DFT results

DD-PBE0 + transition-state theory with r2SCAN prefactors gives an O vacancy holding one H in amorphous In-Ga oxide (In:Ga = 1:1) (mean over sites) (remark: a learned potential made the glass; not checked against measurements; in r2SCAN it would probably ionise first at some sites; leaves out hops that are too fast for the theory, which lowers the mean) a lg(k/s⁻¹) for the lowest-barrier H jump from metal to metal at 400 °C in charge state +1 of 1.4. HSE06 + transition-state theory with r2SCAN prefactors gives a molecule of N₂ occupying an interstice of a low-density amorphous InGaZnO₄ network (mass density 5.24 g/cm³) (mean over near-void sites) (remark: a learned potential made the glass; not checked against measurements; a lower hop is often missed; one hop doesn't show how mobile it is) a log10 k for the minimum-barrier hop of N₂ to a new site (k in s⁻¹), q = 0, at 100 °C of -13.2, a log10 k for the minimum-barrier hop of N₂ to a new site (k in s⁻¹), q = 0, at 250 °C of -6.1 and a log10 k for the minimum-barrier hop of N₂ to a new site (k in s⁻¹), q = 0, at 400 °C of -2.1.